With r²SCAN+rVV10, we obtain for Rb$_2$Tl$_2$Br$_5$ [Ima2, orthorhombic] a N(E$_F$) of 0.12 per eV per atom. With DFT-r2SCAN, we obtain for Ba$_3$LaAg$_4$ [Pm, monoclinic] a N(E$_F$) of 0.87 per eV per atom. With DFT-r2SCAN, we obtain for ordered Zr$_{0.5}$Ti$_{0.5}$N [R$\bar{3}$m, rhombohedral] a N(E$_F$) of 0.39 per eV per atom. Calculations on In$_2$Hf$_3$S$_6$ [C2/m, monoclinic] with DFT-r2SCAN yield a N(E$_F$) of 0.33 per eV per atom. Calculations on La$_6$C$_2$N [C2/m, monoclinic] with r²SCAN+rVV10 yield a N(E$_F$) of 0.68 per eV per atom. With DFT-r2SCAN, we obtain for Ni4PdAlP [P4/mmm] a N(E$_F$) of 0.16 per eV per atom. Calculations on Ba$_3$PtAg$_2$ [P2/m, monoclinic] with DFT-r2SCAN yield a N(E$_F$) of 0.63 per eV per atom. With DFT-r2SCAN, we obtain for CuZn$_2$MnS$_4$ [I$\bar{4}$2m, tetragonal] a N(E$_F$) of 0.36 per eV per atom. Calculations on Pr$_2$BiN [P4/nmm, tetragonal] with r²SCAN+rVV10 yield a N(E$_F$) of 0.13 per eV per atom. Calculations on Pd$_{14}$PtSe [Amm2, orthorhombic] with DFT-r2SCAN yield a N(E$_F$) of 1.32 per eV per atom. With DFT-r2SCAN, we obtain for Sc$_5$Ni$_2$Ga$_5$ [C2/m, monoclinic] a N(E$_F$) of 0.71 per eV per atom. With DFT-r2SCAN, we obtain for Cu5ZnGa2 [I4/mmm] a N(E$_F$) of 0.26 per eV per atom.